DFT results

## CaMoN2 [P63/mmc]
PET-MAD-S 1.6+D3(BJ) (machine-learned potential) results
B0: 223 GPa

## Al5As3Se3 [Pmm2]
HSEsol results
calculated E_gap: 2.03 eV